Computed values

RPBE ΔSCF on r2SCAN+rVV10 geometries run on bare Mo(110), B atom (bonded to 3 F, and to 3 Mo of the surface) of intact adsorbed BF3, coverage 0.89 per nm² (remark: not checked against measurements) finished: core-level B 1s binding-energy shift (relative to B bonded to 3 F in gaseous BF3, after adding the adsorbate-free surface's work function) = -5.43 eV
HSE06 ΔSCF on r2SCAN geometries run on alpha-quartz silica, complex formed by Si-site B and Si-site As, charge 0, atom: B with 4 O at 1.42 to 1.71 Å, part of the defect (remark: such values missed their lab check, which had only other elements) finished: core-level B 1s binding-energy shift (relative to B on Si's site at charge -1) = 1.37 eV
r2SCAN ΔSCF run on cubic boron nitride, complex formed by a B vacancy defect and N-site C, charge -2, atom: B with 1 C at 1.55 Å and 3 N at 1.55 to 1.61 Å, 1.6 Å from the defect (remark: such values missed their lab check, which had only other elements) finished: core-level B 1s binding-energy shift (relative to the perfect crystal) = -2.07 eV, initial-state part of the B 1s shift (relative to the perfect crystal) = -1.93 eV, final-state (screening) part of the B 1s shift (relative to the perfect crystal) = -0.14 eV
r2SCAN ΔSCF on r2SCAN+rVV10 geometries run on TaN(100) (cubic, clean, distorted), B atom (in B2H6; bonded to 3 H, and to N and Ta of the surface) of reacted B2H6 (rearranged), areal coverage of 0.65 per square nanometer (remark: not checked against measurements; the thin slab distorts; the surface is metastable, as it has a lower form; the slab is probably too thin, so it may be 0.4 eV off; other products may be lower) finished: core-level B 1s binding-energy shift (relative to B bonded to 4 H and B in gaseous B2H6, after adding the adsorbate-free surface's work function) = -2.79 eV, initial-state part of the B 1s shift (relative to B bonded to 4 H and B in gaseous B2H6, after adding the adsorbate-free surface's work function) = 0.31 eV, final-state (screening) part of the B 1s shift (relative to B bonded to 4 H and B in gaseous B2H6, after adding the adsorbate-free surface's work function) = -3.10 eV
r2SCAN ΔSCF run on cubic boron arsenide, complex formed by H at an interstitial site and a B vacancy defect, charge -2, atom: B with 4 As at 2.05 to 2.08 Å, 3.4 Å from the defect (remark: such values missed their lab check, which had only other elements) finished: core-level B 1s binding-energy shift (relative to the perfect crystal) = -0.96 eV, initial-state part of the B 1s shift (relative to the perfect crystal) = -0.95 eV, final-state (screening) part of the B 1s shift (relative to the perfect crystal) = -0.01 eV
r2SCAN ΔSCF run on sinoite (disilicon dinitride oxide), complex formed by an O vacancy defect and Si-site B, charge +1, atom: B with 3 N at 1.47 to 1.48 Å, part of the defect (remark: such values missed their lab check, which had only other elements) finished: core-level B 1s binding-energy shift (relative to B on Si's site at charge -1) = 0.76 eV, initial-state part of the B 1s shift (relative to B on Si's site at charge -1) = 0.91 eV, final-state (screening) part of the B 1s shift (relative to B on Si's site at charge -1) = -0.15 eV
PBEsol ΔSCF on r2SCAN geometries run on cubic magnesium oxide (space group Fm-3m, no. 225), complex formed by H at an interstitial site and Mg-site B, charge 0, atom: B with 1 H at 1.14 Å, 3 O at 1.56 Å and 3 Mg at 2.51 Å, part of the defect (remark: such values missed their lab check, which had only other elements) finished: core-level B 1s binding-energy shift (relative to B on Mg's site at charge +1) = -2.80 eV
r2SCAN ΔSCF run on wurtzite gallium nitride (space group P63mc, no. 186), complex formed by F at an interstitial site and Ga-site B, charge -1, atom: B with 1 F at 1.37 Å and 3 N at 1.63 Å, part of the defect (remark: such values missed their lab check, which had only other elements) finished: core-level B 1s binding-energy shift (relative to B on Ga's site at charge 0) = -0.11 eV, initial-state part of the B 1s shift (relative to B on Ga's site at charge 0) = -0.54 eV, final-state (screening) part of the B 1s shift (relative to B on Ga's site at charge 0) = 0.43 eV